| compound | space group | system | method | result |
|---|---|---|---|---|
| NiAs-type SnCu | - | +2.25% uniaxial strain along [0001], other dimensions held | DFT-PBEsol | density of states within about 0.2 eV of the Fermi level 0.325 states/eV per atom; mean Fermi velocity 11.21 10⁵ m/s; uniaxial stress, positive in tension 3.711 GPa |
| cobalt germanide CoGe | R-3m | +1% biaxial strain in the (11-20) plane, other dimensions held | rev-vdW-DF2 | density of states within about 0.2 eV of the Fermi level 0.858 states/eV per atom; mean Fermi velocity 3.399 10⁵ m/s; spin polarisation near the Fermi level -19.84 %; largest spin moment on one atom 0.262 μB |
| CoAuAl3 | P3m1 | -2% uniaxial strain along [0001] | DFT-PBE | density of states within about 0.2 eV of the Fermi level 0.238 states/eV per atom |
| neodymium vanadium oxide NdVO3 | Pm-3m | on the lattice of NdCrO3 | r²SCAN+rVV10 | density of states within about 0.2 eV of the Fermi level 1.447 states/eV per atom; spin polarisation near the Fermi level 99.66 %; largest spin moment on one atom 3.083 μB |
| strontium zirconium niobium oxide Sr2ZrNbO6 | I4/m | +1.2% biaxial strain in the (100) plane | DFT-PBEsol | density of states within about 0.2 eV of the Fermi level 0.247 states/eV per atom |
| Fe3Co4Pt intermetallic | Cmmm | +2.4% uniaxial strain along [001], other dimensions held | AM05 | density of states within about 0.2 eV of the Fermi level 0.703 states/eV per atom; spin polarisation near the Fermi level -54.71 %; largest spin moment on one atom 2.767 μB |
| Pt2Ni2GeSi3 | P4mm | +2% biaxial strain in the (001) plane, other dimensions held | DFT-PBE | density of states within about 0.2 eV of the Fermi level 0.286 states/eV per atom; energy relative to the unstrained cell 10.75 meV/atom; mean in-plane stress, positive in tension 5.866 GPa |
| tantalum niobium silicide TaNbSi2 | R-3m | at 12 GPa | optB88-vdW | density of states within about 0.2 eV of the Fermi level 0.616 states/eV per atom; mean Fermi velocity 5.155 10⁵ m/s |
| AgAu4Pd intermetallic | P-6m2 | - | WC | density of states within about 0.2 eV of the Fermi level 0.338 states/eV per atom |
| ZnB2CSi | Pmn2_1 | - | TPSS | density of states within about 0.2 eV of the Fermi level 0.112 states/eV per atom |
| ScVC2 | R-3m | -1.2% biaxial strain in the (10-10) plane | DFT-PBE | density of states within about 0.2 eV of the Fermi level 0.215 states/eV per atom; mean Fermi velocity 4.100 10⁵ m/s; energy relative to the unstrained cell 4.818 meV/atom; mean in-plane stress, positive in tension -5.947 GPa |
| HfAl intermetallic | P-6m2 | +2% uniaxial strain along [1-100], other dimensions held | MS2 | density of states within about 0.2 eV of the Fermi level 1.076 states/eV per atom; mean Fermi velocity 3.764 10⁵ m/s |
| AuSi2Sb2 | C2/c | - | AM05 | density of states within about 0.2 eV of the Fermi level 0.285 states/eV per atom |
| titanium tantalum niobium carbide TiTa3NbC5 | R3m | -1% uniaxial strain along [0001] | DFT-PBEsol | density of states within about 0.2 eV of the Fermi level 0.290 states/eV per atom; energy relative to the unstrained cell 1.600 meV/atom; uniaxial stress, positive in tension -4.664 GPa |
| titanium platinum palladium silicide TiPt2PdSi4 | Pm | -4.5% biaxial strain in the (001) plane | DFT (LDA) | density of states within about 0.2 eV of the Fermi level 0.578 states/eV per atom; energy relative to the unstrained cell 52.58 meV/atom; mean in-plane stress, positive in tension -13.31 GPa |
| AgCd | Pm-3m | - | DFT-r2SCAN | density of states within about 0.2 eV of the Fermi level 0.244 states/eV per atom |
| CoPt3GeSi3 | Pm | +2% biaxial strain in the (010) plane | DFT-PBE | density of states within about 0.2 eV of the Fermi level 0.306 states/eV per atom; energy relative to the unstrained cell 7.956 meV/atom; mean in-plane stress, positive in tension 4.224 GPa |
| TeO2Se | P4/mmm | on the lattice of WO2Se | PBEsol+U | density of states within about 0.2 eV of the Fermi level 0.679 states/eV per atom; mean Fermi velocity 3.247 10⁵ m/s |
| Mn2SbBi | P-6m2 | - | DFT (LDA) | density of states within about 0.2 eV of the Fermi level 0.520 states/eV per atom; mean Fermi velocity 4.957 10⁵ m/s; spin polarisation near the Fermi level -5.13 %; largest spin moment on one atom 3.818 μB |
| gold indium selenide AuInSe2 | P3m1 | - | DFT (LDA) | density of states within about 0.2 eV of the Fermi level 0.189 states/eV per atom |
| TiTaAl6 intermetallic | Cmmm | -1.5% biaxial strain in the (010) plane | rev-vdW-DF2 | density of states within about 0.2 eV of the Fermi level 0.273 states/eV per atom |
| 1T-TiSSe | P3m1 | - | LDA (VWN) | density of states within about 0.2 eV of the Fermi level 0.250 states/eV per atom; mean Fermi velocity 3.553 10⁵ m/s |
| NbSnS3Se | P3m1 | - | optB88-vdW | density of states within about 0.2 eV of the Fermi level 0.423 states/eV per atom |
| tantalum tungsten nitride TaW2N3 | R32 | +1% biaxial strain in the (0001) plane | DFT (LDA) | density of states within about 0.2 eV of the Fermi level 0.470 states/eV per atom |
| GeSi3C3Sn | Pmm2 | +1.5% uniaxial strain along [100] | DFT-PBE | density of states within about 0.2 eV of the Fermi level 0.150 states/eV per atom; uniaxial stress, positive in tension 3.631 GPa |
| cesium palladium silver fluoride Cs2PdAgF6 | Fm-3m | - | DFT-PBE | density of states within about 0.2 eV of the Fermi level 0.415 states/eV per atom |
| scandium bismuth iron oxide ScBiFe2O6 | P4/mmm | - | DFT-PBEsol | density of states within about 0.2 eV of the Fermi level 0.564 states/eV per atom; spin polarisation near the Fermi level -72.75 %; largest spin moment on one atom 2.286 μB |
| MnP-type PdSi | Pnma | - | rev-vdW-DF2 | density of states within about 0.2 eV of the Fermi level 0.286 states/eV per atom |
| magnesium lithium phosphide MgLi5P | P4/mmm | - | DFT-PBE | density of states within about 0.2 eV of the Fermi level 0.316 states/eV per atom |
| Cd3AsBi | Cmme | - | DFT-PBE | density of states within about 0.2 eV of the Fermi level 0.349 states/eV per atom |
| TiCu | P-6m2 | - | AM05 | density of states within about 0.2 eV of the Fermi level 1.068 states/eV per atom; mean Fermi velocity 2.960 10⁵ m/s |
| Mo | Im-3m | - | TPSS | density of states within about 0.2 eV of the Fermi level 0.618 states/eV per atom; mean Fermi velocity 7.963 10⁵ m/s |